Simulation summary

Fe2Pt3Ni in C2/m | HSE | cell volume per atom 14.0 Å^3/atom
trigonal Cs$_{6}$OTeS in P3m1, #156 | GGA-PBEsol | mean clamped-ion dielectric constant 4.528 | long-wavelength refractive index n$_{∞}$ averaged over polarisation directions 2.128 | refractive index difference n$_{e}$ − n$_{o}$ 0.010
monoclinic FePt$_{2}$Ni in C2/m, #12 | r²SCAN | magnetization M 1.26 μB per atom
Lu2S2Te in P-3m1 | r²SCAN | mass per unit volume 7.150 g/cm^3 | mean NN distance 2.753 Å | lattice parameter a 4.370 Å | unit-cell parameter c 7.606 Å | mean Lu-site bond distance (CN = 4) 2.666 Å
tetragonal YCu$_{3}$Ge in P4mm, #99 | r²SCAN | phonon-induced electrical resistivity parallel to the basal plane at room temperature 22.24 uOhm cm | ρ$_{ph}$(300 K) along c 16.14 uOhm cm | λ$_{ep}$ 0.530 | conduction-electron mean free path at room temperature 5.964 nm
TiAl3-type Pd$_{3}$In in I4/mmm, #139, +0.75% axial strain in the [110] direction | GGA-PBEsol (remark: without LO-TO splitting) | maximum zone-center phonon frequency (no LO-TO splitting) 207 1/cm
MoAlSb in I4mm | PET-OMAD-S (machine-learned potential) | second-order elastic constant C$_{44}$ 124.9 GPa | Poisson's ratio (Voigt–Reuss–Hill average) 0.193 | polycrystalline longitudinal elastic wave velocity v$_{l}$ 6.130 km s⁻¹ | aggregate shear-wave velocity V$_{S}$ 3.783 km s⁻¹ | elastic-constant Debye temperature T$_{D}$ 485.1 K
cubic Nb$_{3}$Pd in Pm-3n, #223, fixed V$_{3}$Pd cell | HSE | lowest optical phonon frequency at Γ (imaginary shown as negative) 90.82 1/cm
monoclinic MoNiSi$_{2}$ in Cm, #8 | r²SCAN | mass per unit volume 6.874 g/cm^3 | mean NN distance 2.492 Å | lattice parameter a 8.917 Å | b-axis length 2.896 Å | unit-cell parameter c 4.145 Å | lattice angle β of the conventional cell 107.9 °
tetragonal Pt$_{3}$Ni$_{2}$Ag in P4/mmm, #123 | PET-OMat-S (machine-learned potential) (remark: without LO-TO splitting) | maximum zone-center phonon frequency (no LO-TO splitting) 234 1/cm
orthorhombic Ti$_{3}$MoSi$_{2}$ in Fmm2, #42, +2% axial strain in the [010] direction | r²SCAN | lattice parameter a 4.930 Å | b-axis length 8.601 Å | unit-cell parameter c 8.603 Å | mass per unit volume 5.384 g/cm^3 | mean NN distance 2.556 Å | distance from titanium to the closest atom in its first coordination shell 2.597 Å
tetragonal Cs$_{2}$Na$_{2}$OAt$_{2}$ in I4/mmm, #139 | GGA-PBEsol (remark: doubtful) | mean clamped-ion dielectric constant 3.782 | long-wavelength refractive index n$_{∞}$ averaged over polarisation directions 1.945